compound, space group, case, theory, EA [eV]
CsLiTeO4, I-4, "(100) surface, 12.1 Å film", PBE+D3(BJ), 3.89